DFT results

When Ag2AlGaSTe3 (P1) is calculated with PET-OMAD-S (machine-learned potential), the G_VRH is 17.75 GPa, the Hill-averaged Young's modulus is 47.46 GPa, the maximum zone-centre vibrational frequency of the computational cell is 388.6 cm^-1, the mixing energy relative to Ag2Ga2STe3 and Ag2Al2STe3 in the C2 structure is 0.607 meV atom⁻¹, the Poisson's ratio (Voigt–Reuss–Hill average) is 0.337 and the isotropic aggregate VP is 3.620 km s⁻¹.
When LaGe3 (R-3m) is calculated with SevenNet-l3i5 (machine-learned potential), the G_VRH is 18.82 GPa, the Hill-averaged Young's modulus is 50.93 GPa, the elastic stiffness coefficient c11 is 101.8 GPa, the elastic stiffness coefficient c12 is 57.92 GPa, the elastic stiffness coefficient c13 is 39.15 GPa and the elastic stiffness coefficient c33 is 65.36 GPa.
We ran PET-OMat-S (machine-learned potential) on Bi1 Mn1 S2 (No. 12) and found that its G_VRH is 17.71 GPa, its Hill-averaged Young's modulus is 48.85 GPa, its Poisson's ratio (Voigt–Reuss–Hill average) is 0.379, its isotropic aggregate VP is 3.742 km s⁻¹, its transverse elastic wave velocity in the polycrystal is 1.650 km s⁻¹ and its Debye characteristic temperature from elastic data is 201.2 K.
When chalcopyrite AgInS2 (No. 122) is calculated with PET-MAD-S 1.6 (machine-learned potential), the G_VRH is 10.48 GPa, the Hill-averaged Young's modulus is 29.54 GPa, the elastic stiffness coefficient c11 is 63.55 GPa, the elastic stiffness coefficient c12 is 51.82 GPa, the elastic stiffness coefficient c13 is 50.09 GPa and the elastic stiffness coefficient c33 is 59.93 GPa.
When Ca1 O6 Ta2 (No. 12) is calculated with MACE-MPA-0+D3(BJ) (machine-learned potential), the G_VRH is 53.81 GPa, the Hill-averaged Young's modulus is 136.9 GPa, the Poisson's ratio (Voigt–Reuss–Hill average) is 0.272, the isotropic aggregate VP is 5.100 km s⁻¹, the transverse elastic wave velocity in the polycrystal is 2.853 km s⁻¹ and the Debye characteristic temperature from elastic data is 393.3 K.
When CsLiMgS2 (I-4m2) is calculated with PET-OMAD-S (machine-learned potential), the G_VRH is 19.43 GPa, the Hill-averaged Young's modulus is 47.07 GPa, the elastic stiffness coefficient c11 is 64.15 GPa, the elastic stiffness coefficient c12 is 8.29 GPa, the elastic stiffness coefficient c13 is 13.96 GPa and the elastic stiffness coefficient c33 is 45.58 GPa.
We ran PET-OMAD-S+D3(BJ) (machine-learned potential) on Ir2Te3 (Pbcn) and found that its G_VRH is 61.90 GPa, its Hill-averaged Young's modulus is 162.8 GPa, its maximum zone-centre vibrational frequency of the computational cell is 238.7 cm^-1, its Poisson's ratio (Voigt–Reuss–Hill average) is 0.315, its isotropic aggregate VP is 4.412 km s⁻¹ and its transverse elastic wave velocity in the polycrystal is 2.293 km s⁻¹.
When Sr2Pd2Ga (C2/c) is calculated with MACE-MPA-0 (machine-learned potential), the G_VRH is 21.61 GPa, the Hill-averaged Young's modulus is 55.56 GPa, the Poisson's ratio (Voigt–Reuss–Hill average) is 0.286, the isotropic aggregate VP is 3.426 km s⁻¹, the transverse elastic wave velocity in the polycrystal is 1.877 km s⁻¹ and the Debye characteristic temperature from elastic data is 213.7 K.
We ran SevenNet-0 (machine-learned potential) on Mo2 Ni1 Ti3 (No. 123) and found that its G_VRH is 20.21 GPa, its Hill-averaged Young's modulus is 58.43 GPa, its elastic stiffness coefficient c11 is 238.2 GPa, its elastic stiffness coefficient c12 is 159.0 GPa, its elastic stiffness coefficient c13 is 151.8 GPa and its elastic stiffness coefficient c33 is 215.3 GPa.
We ran EAM (force field) on Co3 Fe4 (No. 139) and found that its G_VRH is 70.27 GPa, its Hill-averaged Young's modulus is 187.1 GPa, its elastic stiffness coefficient c11 is 221.9 GPa, its elastic stiffness coefficient c12 is 166.2 GPa, its elastic stiffness coefficient c13 is 166.3 GPa and its elastic stiffness coefficient c33 is 223.3 GPa.
When InAlGaBP4 (Pm) is calculated with DFT-PBEsol, the G_VRH is 48.99 GPa, the Hill-averaged Young's modulus is 123.5 GPa, the mixing energy relative to InAl2BP4 and InGa2BP4 in the Amm2 structure is 0.316 meV atom⁻¹, the Poisson's ratio (Voigt–Reuss–Hill average) is 0.260, the empirically estimated Vickers hardness is 7.397 GPa and the isotropic aggregate VP is 6.342 km s⁻¹.
We ran SevenNet-l3i5 (machine-learned potential) on Ag2 Cl6 K1 Rb1 (No. 2) (remark: doubtful: it relaxed to a cell whose proportions differ from the given one's by over 8%) and found that its G_VRH is 6.16 GPa, its Hill-averaged Young's modulus is 15.58 GPa, its maximum zone-centre vibrational frequency of the computational cell is 286.4 cm^-1, its mixing energy relative to KAgCl3 and RbAgCl3 in the C2/c structure is -0.101 meV atom⁻¹, its Poisson's ratio (Voigt–Reuss–Hill average) is 0.264 and its isotropic aggregate VP is 2.648 km s⁻¹.
When spinel CdAl2O4 (Fd-3m) is calculated with DFT-PBEsol, the G_VRH is 69.29 GPa, the Hill-averaged Young's modulus is 185.0 GPa, the elastic stiffness coefficient c11 is 239.8 GPa, the elastic stiffness coefficient c12 is 160.1 GPa, the elastic stiffness coefficient c44 is 100.3 GPa and the Poisson's ratio (Voigt–Reuss–Hill average) is 0.335.
When C1 N3 Nb3 Ti1 (No. 160) is calculated with SevenNet-0 (machine-learned potential), the G_VRH is 87.17 GPa, the Hill-averaged Young's modulus is 237.2 GPa, the elastic stiffness coefficient c11 is 412.8 GPa, the elastic stiffness coefficient c12 is 223.0 GPa, the elastic stiffness coefficient c13 is 238.3 GPa and the elastic stiffness coefficient c33 is 340.5 GPa.
We ran DFT-PBEsol on Cs4STe (R-3m) (remark: doubtful: it relaxed to a cell whose proportions differ from the given one's by over 8%) and found that its G_VRH is 4.52 GPa, its Hill-averaged Young's modulus is 12.16 GPa, its Poisson's ratio (Voigt–Reuss–Hill average) is 0.346, its isotropic aggregate VP is 2.233 km s⁻¹, its transverse elastic wave velocity in the polycrystal is 1.083 km s⁻¹ and its Debye characteristic temperature from elastic data is 98.54 K.
We ran r²SCAN+rVV10 on In1 Sb1 Te2 (No. 11) and found that its G_VRH is 13.70 GPa, its Hill-averaged Young's modulus is 36.38 GPa and its Poisson's ratio (Voigt–Reuss–Hill average) is 0.328.
When Li2ZnSiSeSTe2 (P1) is calculated with DFT-PBEsol, the G_VRH is 15.39 GPa, the Hill-averaged Young's modulus is 40.67 GPa, the maximum zone-centre vibrational frequency of the computational cell is 474.2 cm^-1, the mixing energy relative to Li2ZnSiSe2Te2 and Li2ZnSiS2Te2 in the C2 structure is 1.294 meV atom⁻¹, the Poisson's ratio (Voigt–Reuss–Hill average) is 0.321 and the isotropic aggregate VP is 3.765 km s⁻¹.
When B4 Co1 Ni8 Pd2 Pt1 (No. 8) is calculated with SevenNet-l3i5 (machine-learned potential), the G_VRH is 65.49 GPa, the Hill-averaged Young's modulus is 178.4 GPa, the maximum zone-centre vibrational frequency of the computational cell is 619.2 cm^-1, the mixing energy relative to PdPtNi4B2 and CoPdNi4B2 in the Amm2 structure is -2.228 meV atom⁻¹, the Poisson's ratio (Voigt–Reuss–Hill average) is 0.362 and the isotropic aggregate VP is 5.513 km s⁻¹.
When Cs1 Rb1 S4 Sn2 Sr1 (No. 8) is calculated with PET-OMAD-S (machine-learned potential), the G_VRH is 9.45 GPa, the Hill-averaged Young's modulus is 24.95 GPa, the maximum zone-centre vibrational frequency of the computational cell is 291.1 cm^-1, the mixing energy relative to Cs2SrSn2S4 and Rb2SrSn2S4 in the C2/m structure is 1.347 meV atom⁻¹, the Poisson's ratio (Voigt–Reuss–Hill average) is 0.320 and the isotropic aggregate VP is 2.955 km s⁻¹.
When Au4 Ba3 Pd4 Ru1 (No. 3) is calculated with PET-OMat-S (machine-learned potential), the G_VRH is 29.54 GPa, the Hill-averaged Young's modulus is 78.77 GPa, the maximum zone-centre vibrational frequency of the computational cell is 174.2 cm^-1, the Poisson's ratio (Voigt–Reuss–Hill average) is 0.334, the isotropic aggregate VP is 3.304 km s⁻¹ and the transverse elastic wave velocity in the polycrystal is 1.651 km s⁻¹.
When Pt4NiGa (Cmmm) is calculated with PET-OMat-S (machine-learned potential), the G_VRH is 62.53 GPa, the Hill-averaged Young's modulus is 170.9 GPa, the Poisson's ratio (Voigt–Reuss–Hill average) is 0.367, the isotropic aggregate VP is 4.149 km s⁻¹, the transverse elastic wave velocity in the polycrystal is 1.903 km s⁻¹ and the Debye characteristic temperature from elastic data is 261.4 K.
We ran PET-OMAD-S (machine-learned potential) on Ba4 In2 Se5 Te3 (No. 1) and found that its G_VRH is 12.78 GPa, its Hill-averaged Young's modulus is 33.36 GPa, its maximum zone-centre vibrational frequency of the computational cell is 219.6 cm^-1, its Poisson's ratio (Voigt–Reuss–Hill average) is 0.305, its isotropic aggregate VP is 2.850 km s⁻¹ and its transverse elastic wave velocity in the polycrystal is 1.510 km s⁻¹.
When As1 Ca1 Ni2 Si1 (No. 107) is calculated with PET-OMat-S (machine-learned potential), the G_VRH is 50.61 GPa, the Hill-averaged Young's modulus is 129.5 GPa, the elastic stiffness coefficient c11 is 180.3 GPa, the elastic stiffness coefficient c12 is 39.99 GPa, the elastic stiffness coefficient c13 is 68.94 GPa and the elastic stiffness coefficient c33 is 165.1 GPa.
We ran PET-OMat-S (machine-learned potential) on Ag2 In1 Mg2 (No. 127) and found that its G_VRH is 22.43 GPa, its Hill-averaged Young's modulus is 59.19 GPa, its elastic stiffness coefficient c11 is 88.13 GPa, its elastic stiffness coefficient c12 is 42.38 GPa, its elastic stiffness coefficient c13 is 45.86 GPa and its elastic stiffness coefficient c33 is 58.45 GPa.
We ran PET-OMAD-S (machine-learned potential) on CuSn4 (Ccce) and found that its G_VRH is 11.28 GPa, its Hill-averaged Young's modulus is 31.71 GPa, its maximum zone-centre vibrational frequency of the computational cell is 159.0 cm^-1, its Poisson's ratio (Voigt–Reuss–Hill average) is 0.406, its isotropic aggregate VP is 3.041 km s⁻¹ and its transverse elastic wave velocity in the polycrystal is 1.212 km s⁻¹.
We ran SevenNet-l3i5 (machine-learned potential) on Pd1 Sb1 Sr1 (No. 109) and found that its G_VRH is 14.56 GPa, its Hill-averaged Young's modulus is 40.41 GPa, its elastic stiffness coefficient c11 is 72.55 GPa, its elastic stiffness coefficient c12 is 43.91 GPa, its elastic stiffness coefficient c13 is 56.10 GPa and its elastic stiffness coefficient c33 is 96.65 GPa.
When Al1 As3 In2 (No. 36) is calculated with PET-OMat-S (machine-learned potential), the G_VRH is 29.07 GPa, the Hill-averaged Young's modulus is 73.91 GPa, the mixing energy relative to InAs and AlAs in the P63mc structure is 2.764 meV atom⁻¹, the Poisson's ratio (Voigt–Reuss–Hill average) is 0.271, the empirically estimated Vickers hardness is 4.389 GPa and the isotropic aggregate VP is 4.361 km s⁻¹.
We ran EAM (force field) on Cu1 Fe2 Zr3 (No. 123) and found that its G_VRH is 50.61 GPa, its Hill-averaged Young's modulus is 134.6 GPa, its elastic stiffness coefficient c11 is 162.4 GPa, its elastic stiffness coefficient c12 is 116.2 GPa, its elastic stiffness coefficient c13 is 115.8 GPa and its elastic stiffness coefficient c33 is 168.3 GPa.
We ran PET-OMat-S (machine-learned potential) on Co4 Hf5 Pd1 (No. 123) and found that its G_VRH is 45.71 GPa, its Hill-averaged Young's modulus is 124.1 GPa, its elastic stiffness coefficient c11 is 200.6 GPa, its elastic stiffness coefficient c12 is 109.3 GPa, its elastic stiffness coefficient c13 is 119.3 GPa and its elastic stiffness coefficient c33 is 211.6 GPa.
We ran PET-OMat-S (machine-learned potential) on Co3 Ta1 Ti2 (No. 74) and found that its G_VRH is 55.48 GPa, its Hill-averaged Young's modulus is 150.9 GPa, its Poisson's ratio (Voigt–Reuss–Hill average) is 0.360, its isotropic aggregate VP is 5.202 km s⁻¹, its transverse elastic wave velocity in the polycrystal is 2.433 km s⁻¹ and its Debye characteristic temperature from elastic data is 343.4 K.
We ran MACE-MPA-0 (machine-learned potential) on Al4 Cu3 Ni1 (No. 123) and found that its G_VRH is 35.29 GPa, its Hill-averaged Young's modulus is 97.39 GPa, its elastic stiffness coefficient c11 is 144.9 GPa, its elastic stiffness coefficient c12 is 129.6 GPa, its elastic stiffness coefficient c13 is 129.2 GPa and its elastic stiffness coefficient c33 is 151.6 GPa.
We ran PET-OMat-S (machine-learned potential) on Mo1 Nb2 Si1 (No. 131) and found that its G_VRH is 95.47 GPa, its Hill-averaged Young's modulus is 246.6 GPa, its elastic stiffness coefficient c11 is 343.1 GPa, its elastic stiffness coefficient c12 is 137.3 GPa, its elastic stiffness coefficient c13 is 108.8 GPa and its elastic stiffness coefficient c33 is 377.6 GPa.